Calculated properties

a-SiO<sub>2</sub> (4.1 OH/nm²), reaction Ru(acac)2(CO)2 → Ru(acac)2(CO)* + CO (Ru(acac)2(CO)2 = bis(acetylacetonato)dicarbonylruthenium), in-plane cell area 1.45 nm² by r2SCAN+rVV10 (remark: this method missed its lab check on barriers; one patch of a glass that a learned potential made; the slab has a lower form) -> activation barrier (from the adsorbed state) 2.14 eV, transition-state energy (relative to the separated reactants) 0.81 eV
amorphous Hf<sub>2</sub>Si<sub>2</sub>O<sub>5</sub>N<sub>2</sub> network, reaction Si-O + HF → Si-F + H-O of one molecule with one Si-O bond, at the bond giving the lowest saddle point located by r2SCAN on r2SCAN+rVV10 geometries (remark: barely checked against measurements; a learned potential made the glass; probably about 0.2 eV too low, to judge by coupled cluster on molecules; the search is unsure in glasses with a metal; the molecule may have easier ways to react; the attacked bond doesn't fully break; includes the molecule's move from another atom, where it may react more easily) -> activation barrier (from the molecule's lowest state beside the bond) 0.06 eV
a-Si<sub>3</sub>N<sub>4</sub> with 4.3 NH<sub>2</sub>/nm² and 4.3 NH/nm², reaction N-H* + WOCl4 → N-WOCl3* + HCl, in-plane cell area 1.16 nm² by optB88-vdW//r2SCAN+rVV10 (remark: r2SCAN+rVV10 missed its lab check on barriers; includes a surface proton's move; its edge-sharing tetrahedra may be unusually reactive; one patch of a glass that a learned potential made; the saddle may be that of another motion; the slab has a lower form) -> activation barrier (from the adsorbed state) 1.28 eV
bare α-Al2O3(0001), ligand transfer O* + CCl4 → O-CCl3* + Cl*, which hands Cl to a top Al atom (originally bonded to 3 O), 1.37 nm² cell by RPBE//r2SCAN+rVV10 (remark: not checked against measurements; the saddle may be that of another motion; this method's largest rise lies between other states) -> activation barrier (from the adsorbed state) 0.26 eV, transition-state energy (relative to the separated reactants) 0.37 eV, overall barrier (largest rise from any state to a later one) 0.77 eV
bare a-HfO<sub>2</sub>, etch step CF3I(g) → CF3 (on 1 Hf and 1 O) + I (on 1 Hf) (CF3I breaking its C-I bond), 1.19 nm² slab cell by rev-vdW-DF2//r2SCAN+rVV10 (remark: not checked against measurements; one patch of a glass that a learned potential made) -> activation barrier (from the adsorbed state) 1.70 eV, transition-state energy (relative to the separated reactants) 0.93 eV, reverse barrier 2.65 eV
H-covered Si(110), reaction Si3H8(g) + H* → Si2H5* + SiH4(g) (exchange with a surface group; the molecule's Si atom gives one of its own H atoms to the leaving group, and takes the surface's) at a surface Si atom, 1.25 nm² cell by r2SCAN+rVV10 (remark: not checked against measurements) -> activation barrier (from the adsorbed state) 1.79 eV, transition-state energy (relative to the separated reactants) 1.48 eV, reverse barrier (from the adsorbed products) 1.84 eV, overall barrier (largest rise from any state to a later one, desorption included) 1.79 eV
bare GaSb(110) surface, reaction Zn (adatom) + Ga (top layer) → Zn (top layer) + Ga (adatom) (an adatom's exchange into the top layer), in-plane supercell area 1.58 nm² by rev-vdW-DF2//r2SCAN+rVV10 (remark: not checked against measurements) -> activation barrier 0.80 eV, reverse barrier 0.68 eV
amorphous Y2Si2O7, reaction Si-O + H2O → Si-OH + H-O of one molecule with one Si-O bond, at the bond with the lowest transition state found by PBE0-D3(BJ) on r2SCAN+rVV10 geometries (remark: barely checked against measurements; a learned potential made the glass; probably about 0.2 eV too low, to judge by coupled cluster on molecules; the search is unsure in glasses with a metal; the molecule may have easier ways to react; the attacked bond doesn't fully break; a higher saddle may lie on the way; includes the molecule's move from another atom, where it may react more easily) -> activation barrier (from the molecule's lowest state beside the bond) 0.94 eV
otherwise H-covered Si(001)-2×1, reaction AsH3(g) → AsH2* + H* (dissociative adsorption) at the two atoms of one dimer (bare Ge and bare Ge), 2.36 nm² cell by HSE06-D3(BJ)//r2SCAN+rVV10 (remark: r2SCAN+rVV10 missed its lab check on barriers) -> activation barrier (from the adsorbed state) 0.69 eV, transition-state energy (relative to the separated reactants) -0.25 eV, reverse barrier 1.89 eV
model native oxide of Mo: a-MoO<sub>3</sub>, 4.1 OH nm⁻², reaction butanal → C4H7O* + H* (by C-H scission), in-plane cell area 1.46 nm² by rev-vdW-DF2//r2SCAN+rVV10 (remark: r2SCAN+rVV10 missed its lab check on barriers; from a constrained structure, not a true saddle; its electronic state is in doubt; one patch of a glass that a learned potential made) -> activation barrier (from the adsorbed state) 2.16 eV, transition-state energy (relative to the separated reactants) 1.19 eV
Ge(110):Cl, reaction H2(g) + Cl* → H* + HCl(g) (exchange with a surface group; the two bonds swap partners) at a surface Ge atom, in-plane supercell area 1.36 nm² by ωB97M-V//r2SCAN+rVV10 (remark: not checked against measurements; a higher saddle may lie on the way; includes the strain of a crowded layer) -> activation barrier (from the adsorbed state) 2.05 eV, transition-state energy (relative to the separated reactants) 1.99 eV, reverse barrier (from the adsorbed products) 2.08 eV
Si(001)-2×1 surface with a single subsurface C atom beneath the reactive site, otherwise clean, reaction SiH3* → SiH2* + H* (decomposition of an adsorbed fragment; the group's H moves to a surface Si atom that is three or more bonds from its site, and its Si atom bonds to a surface Si atom that is two bonds from its site) at the two atoms of one dimer (Si-SiH3 and Si-H), in-plane supercell area 2.36 nm² by HSE06-D3(BJ)//r2SCAN+rVV10 (remark: r2SCAN+rVV10 missed its lab check on barriers; a state with two lone dangling bonds may have a lower, spin-polarized form; the path was followed in a higher electronic state) -> activation barrier 1.02 eV, reverse barrier 2.22 eV
bare tetragonal W2N(001), of the β-Mo2N type, reaction H2 → H* + H* (with one H going to the surface's N), in-plane cell area 1.46 nm² by r2SCAN+rVV10 (remark: this method missed its lab check on barriers; the adsorbed molecule has a nearly broken bond; the slab has a lower form) -> activation barrier (from the adsorbed state) 1.29 eV
a-Si<sub>2</sub>N<sub>2</sub>O with coverages of 1.7 nm⁻² for NH<sub>2</sub>, 3.4 nm⁻² for OH and 3.4 nm⁻² for NH, etch step (*NH)2(*O)Si(OH) + H2O(g) → (*NH)(*O)Si(OH)2 + *NH2 (H2O breaking the Si-N back bond), Si center, neighbors before reaction O (1.62 Å), O (1.66 Å), N (1.70 Å) and N (1.73 Å), scission of the 1.73 Å bond, 1.18 nm² cell by rev-vdW-DF2//r2SCAN+rVV10 (remark: r2SCAN+rVV10 missed its lab check on barriers; its edge-sharing tetrahedra may be unusually reactive; one patch of a glass that a learned potential made; one site of one small amorphous model; the surface is metastable, as it has a lower form) -> activation barrier (from the adsorbed state) 1.40 eV, transition-state energy (relative to the separated reactants) 0.72 eV, reverse barrier 1.48 eV
clean (110) surface of molybdenum, reaction Mo(NtBu)2(NMe2)2 → Mo(NtBu)2(NMe2)* + NMe2* (Mo(NtBu)2(NMe2)2 = bis(tert-butylimido)bis(dimethylamido)molybdenum), in-plane cell area 1.54 nm² by r2SCAN+rVV10 (remark: this method missed its lab check on barriers) -> activation barrier (from the adsorbed state) 0.64 eV, transition-state energy (relative to the separated reactants) -4.66 eV